First-principles data

Within DFT (PBEsol), O-deficient, Mg-doped monoclinic ZrO2 (P21/c), 3.12% of cation sites holding Mg and 1.56% of O sites empty for charge neutrality (in-plane lattice fixed to the polar phase's (111) plane at +2% biaxial strain, most stable orientation of this phase, one Zr31MgO63 special quasirandom structure) (remark: not checked against measurements) is found to have an average clamped static dielectric constant of 21.6, an ε⊥ at constant strain (long axis ≈55°, twofold axis ≈55° to the film normal, normal within the obtuse monoclinic angle) of 21.9, an average ion-clamped dielectric constant ε∞ of 5.38, a smallest principal static relative permittivity, strain-clamped of 18.5, an ε2^S (static, ε1^S ≤ ε2^S ≤ ε3^S, principal values) of 22.9 and a largest eigenvalue of the static dielectric tensor at fixed strain of 23.6.
t-Hf0.5Zr0.5O2:Gd (P42/nmc) with 18.8% Gd on the cation sublattice and 4.69% charge-compensating V_O on the O sublattice (zero stress, one Hf13Zr13Gd6O61 special quasirandom structure (SQS)) was studied in DFT (PBEsol) (remark: the same calculation in r2SCAN+rVV10 missed its lab check; the tetragonal cell is distorted, and is tetragonal only on average; nearer to cubic than to tetragonal), where its average clamped static dielectric constant equals 31.1, its smallest principal static relative permittivity, strain-clamped equals 28.2, its ε2^S (static, ε1^S ≤ ε2^S ≤ ε3^S, principal values) equals 29.7 and its largest eigenvalue of the static dielectric tensor at fixed strain equals 35.4.
Within DFT (PBEsol), the polar Pca2₁ phase of HfO2 doped with N on 3.12% of anion sites and compensated by vacancies on 1.56% of O sites (Hf32O61N2 cell, film with (111) orientation at +2% equibiaxial strain) (remark: not checked against measurements) is found to have an average clamped static dielectric constant of 24.7, a low-frequency dielectric constant along the growth direction at constant strain of 22.5, an average ion-clamped dielectric constant ε∞ of 5.20, a static dielectric constant for E ∥ a (long axis), clamped cell of 21.7, a clamped static relative permittivity along b of 26.4 and a polar-axis (c) static dielectric constant, strain-clamped of 26.0.
perovskite SrTiO3 with 1 Sc and 1 Ta both substituting for Ti per 4 formula units (lowest-energy configuration found, zero stress, space group P1, pseudocubic axes a ≤ b ≤ c, single-domain response at 0 K and constant strain) was studied in DFT-LDA (remark: the same calculation in r2SCAN+rVV10 missed its lab check; a very soft mode makes the permittivity uncertain along one axis; functionals disagree over twofold along one direction; functionals disagree on how polar it is; the cell is polar, so this may be a frozen ferroelectric's response; omits the quantum motion that keeps real SrTiO3 non-polar), where its ⟨εs⟩ equals 196, its zero-frequency relative permittivity along a equals 211, its static dielectric constant along b equals 307 and its c-axis static dielectric constant equals 68.2.
tetragonal (P42/nmc) ZrO2 with Tm on 18.8% of the cation sites and compensating vacancies on 4.69% of the O sites (stress-free, one quasi-random Zr26Tm6O61 cell) was studied in HSE06 hybrid DFT (remark: the same calculation in r2SCAN+rVV10 missed its lab check; the tetragonal cell is distorted, and is tetragonal only on average; nearer to cubic than to tetragonal), where its average clamped static dielectric constant equals 29.9, its smallest principal static relative permittivity, strain-clamped equals 27.5, its ε2^S (static, ε1^S ≤ ε2^S ≤ ε3^S, principal values) equals 29.7 and its largest eigenvalue of the static dielectric tensor at fixed strain equals 32.4.
polar o-HfO2 with 6.25% of the cations replaced by Ba and 3.12% of the O sites left vacant as compensation (zero stress, one Hf30Ba2O62 special quasirandom structure (SQS)) was studied in DFT-LDA, where its average clamped static dielectric constant equals 21.7, its static dielectric constant for E ∥ a (long axis), clamped cell equals 20.0, its clamped static relative permittivity along b equals 22.2 and its polar-axis (c) static dielectric constant, strain-clamped equals 22.8.
Within r2SCAN+rVV10 with PBEsol's Born charges and ε∞, TiO2 in the rutile structure with Ti partially replaced by In and P (1 and 1, respectively, in 8 formula units) (lowest-energy ordering found, stress-free Cm structure, ideal rutile setting with a ≤ b, clamped single-domain response at 0 K) (remark: this method missed its lab check; the cell is polar, so this may be a frozen ferroelectric's response; undoped rutile TiO2 comes out much too soft) is found to have a ⟨εs⟩ of 89.2, a zero-frequency relative permittivity along a of 100, a static dielectric constant along b of 100 and a c-axis static dielectric constant of 66.6.
SrTiO3 in its perovskite form ((110) film at -3% biaxial strain, space group Imm2, pseudocubic axes a ≤ b, single domain at 0 K and fixed strain) was studied in DFT (PBEsol) (remark: the same calculation in r2SCAN+rVV10 missed its lab check; functionals disagree on whether it's polar; the cell is polar, so this may be a frozen ferroelectric's response; omits the quantum motion that keeps real SrTiO3 non-polar), where its ⟨εs⟩ equals 208, its static dielectric constant perpendicular to the film equals 248, its zero-frequency relative permittivity along a equals 270, its static dielectric constant along b equals 271 and its c-axis static dielectric constant equals 82.5.